Fe2Co2PtNi (space group P4mm), +2.4% biaxial strain in the (001) plane
functional: DFT (PBE)
net spin moment: 1.65 μ_B/atom